| Crystal | Case | Method | Remark | Distance between the attacked Ga and the leaving O [angstrom] | Ga–Br_mol distance at the attacked Ga [angstrom] | Distance between the Br of the molecule and the transferred H [angstrom] | Distance d(O–H) between the leaving and transferred atoms [angstrom] |
|---|---|---|---|---|---|---|---|
| amorphous Ga2O3 | reaction Ga-O + HBr → Ga-Br + H-O of one molecule with one Ga-O bond, at one 1.84 Å bond picked as typical, with the attacked Ga bonded to 4 O, and the leaving O to 3 Ga at angles of 114° and 114° to the bond, in the product | r2SCAN+rVV10 | a learned potential made the glass; other bonds change too; the molecule falls apart with no barrier; the attacked bond doesn't fully break | 1.85 | 2.65 | 2.93 | 1.02 |